Crystal; Symmetry; Theory; Result
Cu10HfSc; Pmmm; DFT-r2SCAN; "average QTAIM charge of Sc 1.65 e; average QTAIM charge of Hf 1.71 e; average QTAIM charge of Cu -0.34 e"
AlHoO3; Pnma; DFT-r2SCAN; "elastic tensor component C44 148 GPa; elastic tensor component C55 110 GPa; elastic tensor component C66 175 GPa"
low-temperature argyrodite Li6AsS5I; -; DFT-r2SCAN; "me* at 5° from the (100) plane normal 0.36 m0; electron effective mass perpendicular to that direction 0.35 m0"
TlRb4SbCl12; P4/mmm; r2SCAN+rVV10; "4p orbital population per Rb atom (occupied states) 6.0; barycentre of the filled part of the Rb 4p band referenced to the valence band edge Ev -9.05 eV; 6s orbital population per Tl atom (occupied states) 1.0; barycentre of the filled part of the Tl 6s band referenced to the valence band edge Ev -5.69 eV; 6p orbital population per Tl atom (occupied states) 1.4; 5s orbital population per Sb atom (occupied states) 1.3"
SrCaPdGa; Amm2; DFT-r2SCAN; "abs. cross section per particle volume (small sphere in water, 400–700 nm) 35 μm²/μm³; abs. cross section per particle volume (small sphere in water, 700–1350 nm) 7.5 μm²/μm³"
Al2Pd6Ti; C2/m; DFT-r2SCAN; "magnitude of e²qQ/h at the Al site 2.40 MHz; highest ν_NQR(Al) 0.721 MHz"
MnCaB2O5; P21/c; DFT-HSE06; calculated Eg 4.93 eV
SnAlTa6; Pm-3; DFT-r2SCAN; "5d orbital population per Ta atom (occupied states) 4.1; mean energy of the filled tantalum 5d states measured from the Fermi level -1.93 eV; 3p orbital population per Al atom (occupied states) 2.4; mean energy of the filled aluminum 3p states measured from the Fermi level -2.74 eV; 5s orbital population per Sn atom (occupied states) 1.2; mean energy of the filled tin 5s states measured from the Fermi level -8.75 eV"
CdMgS2; I41/amd; r2SCAN shifted to the HSE06 gap; "static refractive index n(0) 2.46; high-frequency relative permittivity 6.06; 589 nm refractive index 2.59; long-wavelength birefringence 0.059; birefringence Δn at 589 nm 0.078; direct absorption onset at α = 1 μm⁻¹ 3.44 eV"
SrCu4Zn8; I4/mmm; DFT-r2SCAN; "magnitude of e²qQ/h at the Cu site 10.8 MHz; highest ν_NQR(Cu) 5.41 MHz"
In3AgY2; Pmm2; DFT-r2SCAN; "Ag–In nearest-neighbor distance 2.75 angstrom; dNN(In–In) 2.87 angstrom; Y–In nearest-neighbor distance 3.25 angstrom; Y–Ag nearest-neighbor distance 3.28 angstrom"
GaPt4Sr2Ge3; P-4m2; DFT-r2SCAN; "CIELAB lightness L* 82; redness (a*) -1; b* (CIELAB color) 12; C* (CIELAB color) 12"
In2Zn3F8; C2/m; r2SCAN+rVV10; "elastic tensor component C44 13.4 GPa; elastic tensor component C55 8.8 GPa; elastic tensor component C66 3.0 GPa; elastic tensor component C15 -0.9 GPa; elastic tensor component C25 -3.6 GPa; elastic tensor component C35 -11.7 GPa"
CdScNpO6; P-31c; r2SCAN shifted to the HSE06 gap; "real part of the refractive index at 589 nm with the electric field perpendicular to c 2.34; refractive index nc at 589 nm 2.13"
Tl4PbPu3O12; Im-3m; r2SCAN+U; "Pu–O nearest-neighbor distance 1.90 angstrom; Pb–O nearest-neighbor distance 2.45 angstrom; Tl–O nearest-neighbor distance 3.08 angstrom"
VBaF4; Cmcm; r2SCAN+U; "electric field gradient Vzz at Ba 10.6 ×10²¹ V/m²; asymmetry parameter of the electric field gradient at Ba 0.59; magnitude of e²qQ/h at the Ba site 60.4 MHz; highest ν_NQR(Ba) 31.9 MHz; electric field gradient Vzz at V 2.61 ×10²¹ V/m²; asymmetry parameter of the electric field gradient at V 0.11"